[DFT-r2SCAN] LaBi2Al5S12 (space group I41/acd): formation energy from the elements = -1.20 eV/atom